## InSe grown at 650 °C (anion share 0.77) with Cd at a doping level of 10^17.68 cm⁻³
VASP (PBEsol with hybrid band edges) results
log₁₀(p/cm⁻³): 1.023
compensating charge density (log10 of the value in cm⁻³): 17.93
log10 of the solid solubility limit in atoms/cm³: 18.45
solute supersaturation Δμ: -0.234 eV

## crystal of MgTe grown under hydrogen at 10^0 bar, anion share 0.31 and a temperature of 300 °C, with nitrogen doping of 10^19.4 per cm³
VASP (PBEsol with hybrid band edges) results
remark: an upper limit
log₁₀(p/cm⁻³): 0.0000